Cs2K2OsO4 (C2/m, monoclinic) was studied in HISS, where its calculated bandgap equals 2.78 eV.
A neutral Sb vacancy (5-fold site) in Sr2IrRh4Sb3 (P-4m2) (30-atom cell, from the pure elements) was studied in DFT-PBEsol, where its E_form equals 3.88 eV.
Within BEEF-vdW, the (110) facet of Cu2In2Sb (C2/m, monoclinic) (10.5 Å thick film) (remark: doubtful: it includes the strain energy of another functional's geometry) is found to have a surface energy σ of 0.27 J m⁻².
Neutral O_i in Ac3O4I (P4/mmm, tetragonal) (32-site supercell, all Δμ = 0 relative to the elemental phases) was studied in DFT-r2SCAN, where its E_form equals 0.44 eV.